We ran r2SCAN+rVV10//rev-vdW-DF2 on the elementary step RuO(OH)* + * → RuO2* + H* on Ru(10-11) (remark: this method puts whole depositions too far uphill) and found that its reaction energy (each species adsorbed separately) is -0.42 eV.

When the surface reaction CH3NC(CH3)(O)NCH3_ads → CH3NC(CH3)O_ads + CH3N_ads over Ir(111) is calculated with RPBE//rev-vdW-DF2 (remark: not checked against measurements), the reaction energy (each species adsorbed separately) is -1.95 eV.

When the dissociation of adsorbed SiHBr into adsorbed SiH and adsorbed Br on the Si-terminated (021) surface of C49-TiSi2 (indexed with a < c < b) is calculated with r2SCAN+rVV10//rev-vdW-DF2 (remark: not checked against measurements), the reaction energy (each species adsorbed separately) is -0.75 eV.

When the elementary step MoCl2* + * → MoCl* + Cl* on Mo(321) is calculated with r2SCAN+rVV10//rev-vdW-DF2 (remark: this method puts whole depositions too far uphill), the reaction energy (each species adsorbed separately) is -0.43 eV.

We ran rev-vdW-DF2//r2SCAN+rVV10 on the reaction Cl* + SiMe3* → SiMe3Cl (ligand's removal by a reducing agent's fragment; following SiMe3Cl → SiMe3* + Cl*; the grafted Si is bonded to one Al of the surface) on bare Al(111) facet (1.10 nm² supercell) (remark: not checked against measurements) and found that its reaction energy (to the separated products) is 0.63 eV, its reaction energy (to the adsorbed products, before desorption) is 0.29 eV and its desorption energy of the gaseous product is 0.34 eV.

We ran r2SCAN+rVV10//rev-vdW-DF2 on the reaction AlH2(Me-amd)* → AlH(Me-amd)* + H* on Al/Ir-terminated IrAl(110) (Me-amd: N,N'-dimethylacetamidinate) (remark: this method puts whole depositions too far uphill; a bond is so stretched that an adsorbate may be little more than its pieces) and found that its reaction energy (each species adsorbed separately) is -0.12 eV.

When the reaction H2(g) + Br* → H* + HBr(g) (exchange with a surface group; the two bonds swap partners) at a surface Ge atom on Ge(111) surface covered with adsorbed bromine (1.25 nm² supercell) is calculated with HSE06-D3(BJ)//r2SCAN+rVV10 with a CCSD(T) cluster correction (remark: not checked against measurements), the reaction energy (from the separated reactants to the separated products) is 0.69 eV, the reaction energy (from the separated reactants to the adsorbed products, before desorption) is 0.41 eV and the desorption energy of the gaseous product is 0.28 eV.

When the reaction SiH2(CH3)2* → SiH(CH3)2* + H* on Cu(111) is calculated with r2SCAN+rVV10//rev-vdW-DF2 (remark: not checked against measurements), the reaction energy (each species adsorbed separately) is -0.42 eV.

When the step in which adsorbed AlH3Cl and adsorbed TiCl3 react to give adsorbed TiHCl3 and adsorbed AlH2Cl on Al-terminated Al3Ti(110) is calculated with optB88-vdW//rev-vdW-DF2 (remark: this method puts whole depositions too far uphill), the reaction energy (each species adsorbed separately) is -0.52 eV.

We ran ωB97M-V//r2SCAN+rVV10 on the reaction Hf(NMe2)4 → Hf(NMe2)3* + NMe2* (Hf(NMe2)4 = tetrakis(dimethylamido)hafnium) on bare amorphous HfO2 (1.19 nm² cell) (remark: not checked against measurements; one patch of a glass that a learned potential made; other bonds change too) and found that its reaction energy (from the separated reactants to the adsorbed products, with the surface annealed) is -4.81 eV.

When CH3N(CH2)CHCN(CH2)CH3* ⟶ CH3N(CH2)CCHN(CH2)CH2* + H* at the Ni-terminated (100) facet of δ-phase Ni2Si (lattice constants b < a < c) is calculated with rev-vdW-DF2 (remark: not checked against measurements), the reaction energy (each species adsorbed separately) is 0.27 eV.

We ran optB88-vdW//rev-vdW-DF2 on the surface reaction CHC(CH)OH_ads → CHCOH_ads + CH_ads over Ni(111) (remark: not checked against measurements) and found that its reaction energy (each species adsorbed separately) is -0.14 eV.

When the dissociation of MoO(NH)(OH)Cl* into MoO(OH)Cl* and NH* on Mo/N-terminated β-Mo2N(001) is calculated with r2SCAN+rVV10//rev-vdW-DF2 (remark: this method puts whole depositions too far uphill), the reaction energy (each species adsorbed separately) is 0.36 eV.

When the reaction O-H* + O-SiPh(OMe)2* → (O)2SiPh(OMe)* + MeOH (later ligand exchange; following O-H* + SiPh(OMe)3 → O-SiPh(OMe)2* + MeOH; the grafted Si is bonded to one O of the surface) on non-crystalline SiO2 with 4.1 surface OH per nm² (1.45 nm² supercell) is calculated with RPBE//r2SCAN+rVV10 (remark: not checked against measurements; one patch of a glass that a learned potential made), the reaction energy (to the separated products, at the best site found) is 0.03 eV.

When Ta adatom formation via Ta(CH3C(CH2)(CH3)N)* → Ta* + CH3C(CH2)(CH3)N* on the Al-terminated (110) face of Al3Ta is calculated with rev-vdW-DF2 (remark: this method puts whole depositions too far uphill), the reaction energy (each species adsorbed separately) is 1.02 eV.

When the reaction SiMe3(NMe2) → SiMe3* + NMe2* (with further changes of bonds; SiMe3(NMe2) = (dimethylamino)trimethylsilane) on Co(0001) surface with a full monolayer of hydrogen adsorbed at fcc sites (surface cell area 0.84 nm²) is calculated with optB88-vdW//r2SCAN+rVV10 (remark: not checked against measurements; a product has no bond to the surface, and might desorb; other bonds change too), the reaction energy (from the separated reactants to the adsorbed products) is 1.13 eV.

When CH3NC(CH3)NCH2(ads) → CH3CNCH3(ads) + CH2N(ads) on Al-terminated theta-CuAl2(001) is calculated with optB88-vdW//rev-vdW-DF2 (remark: not checked against measurements), the reaction energy (each species adsorbed separately) is -0.10 eV.

When the surface reaction Rh(CH3NC(CH3)NCH2)_ads → Rh_ads + CH3NC(CH3)NCH2_ads on Rh(111) is calculated with RPBE//rev-vdW-DF2 (remark: this method puts whole depositions too far uphill), the reaction energy (each species adsorbed separately) is -0.20 eV.

When the reaction Si-H* + Hf(NEtMe)4 → Si-Hf(NEtMe)3* + HNEtMe (Hf(NEtMe)4 = tetrakis(ethylmethylamido)hafnium) on Si(100)-(2×1), with one H on each dimer atom (1.18 nm² cell) is calculated with ωB97M-V//r2SCAN+rVV10 (remark: not checked against measurements), the reaction energy (from the separated reactants to the adsorbed products) is -0.74 eV, the reaction energy (from the separated reactants to the separated products) is -0.33 eV and the desorption energy of the gaseous product is 0.41 eV.

When the reaction cyclo[CH2CH2CH2CHCH]* → cyclo[CH2CH2CHCHCH]* + H* on Al/Co-terminated CoAl(110) is calculated with RPBE//rev-vdW-DF2 (remark: not checked against measurements), the reaction energy (each species adsorbed separately) is -0.04 eV.

When RhCl(PF3)2 dissociation into RhCl(PF3) and PF3 on the Si-terminated (011) surface of MnP-type RhSi (lattice axes b < a < c) is calculated with RPBE//rev-vdW-DF2 (remark: this method puts whole depositions too far uphill), the reaction energy (each species adsorbed separately) is 0.45 eV.

We ran rev-vdW-DF2 on the elementary step Si3H8(ads) + F(ads) → SiH3SiH2SiH2(ads) + HF(ads) on tetragonal WSi2(112) with Si termination (remark: not checked against measurements) and found that its reaction energy (each species adsorbed separately) is 0.82 eV.

We ran rev-vdW-DF2 on r2SCAN+rVV10 geometries on the reaction B-O + H2O → B-OH + H-O of one molecule with one B-O bond in borosilicate glass (BSG) with 4 B atoms per 15 Si atoms (Si30B8O72 cell) (at a single typical bond 1.36 Å long, where the attacked boron has 3 B–O bonds and the leaving oxygen has 1 O–B and 1 O–Si bonds 125° apart) (remark: the same calculation in r2SCAN+rVV10 missed its lab check on reaction energies; the glass is a bond-switching model) and found that its reaction energy (from the free gas and the empty glass, negative if favourable) is -0.09 eV.

When the reaction Ta((CH3)3CN)(N(CH3)2)3(NH)* → Ta((CH3)3CN)(N(CH3)2)3* + NH* on N-terminated ε-TaN(10-11) is calculated with r2SCAN+rVV10//rev-vdW-DF2 (remark: this method puts whole depositions too far uphill), the reaction energy (each species adsorbed separately) is -0.56 eV.